compound  space group  theory  bulk modulus K [GPa]
BiAg₂Ca₅  I4/mcm, No. 140  r²SCAN  32
Mn3Co  Immm  r²SCAN  113
Sc₄AsTe₂Se  P2/m, No. 10  r²SCAN  76
Bi₃Nb₁₂Sb  Pmmm, No. 47  r²SCAN  171
Ag3Zn7  C2/m  r²SCAN  101
DyZn3  Pnma  r²SCAN  82
Ir₃CoCa₂Ge₄  P4̄m2, No. 115  r²SCAN  131
Nb₂UO₇  Cmcm, No. 63  r²SCAN+U  194
LaPtIn  P-62m  r²SCAN  94
Rh₃CoAs₄  Pm, No. 6  r²SCAN  160
BaSrMgSi2O7  P21  r²SCAN  92
Er5Mg24  I-43m  r²SCAN  42
CH₄N₅Cl  Cc, No. 9  r²SCAN+rVV10  16
Mn₇P₆O₂₄  P1̄, No. 2  r²SCAN+U  75
RhLaSi₂  Cmcm, No. 63  r²SCAN  120
SrP₂O₆  P2₁/c, No. 14  r²SCAN  52